Simulation summary

With r2SCAN, we obtain for cubic CuAgAuAl in F-43m a mean ε2 over 800–2500 nm (interband only, no Drude term) of 8.1.

Calculations on tetragonal LaMgGa3 in I-4m2 with r2SCAN yield a mean ε2 over 800–2500 nm (interband only, no Drude term) of 32.

Calculations on La3Rh2Pt2Ge4 in Immm with r2SCAN yield a mean ε2 over 800–2500 nm (interband only, no Drude term) of 30.

With r2SCAN, we obtain for tetragonal Rh4Cu5 in I4/mmm a mean ε2 over 800–2500 nm (interband only, no Drude term) of 72.

With r2SCAN, we obtain for rhombohedral TaCo3 in R-3m a mean ε2 over 800–2500 nm (interband only, no Drude term) of 31.

Calculations on rhombohedral vanadium aluminium carbide in R3m with r2SCAN yield a mean ε2 over 800–2500 nm (interband only, no Drude term) of 23.

With r2SCAN, we obtain for tetragonal Ca2Zn4AlSi3 in P-4m2 a mean ε2 over 800–2500 nm (interband only, no Drude term) of 14.

Calculations on 1T-iridium ditelluride with r2SCAN+rVV10 yield a mean ε2 over 800–2500 nm (interband only, no Drude term) of 22.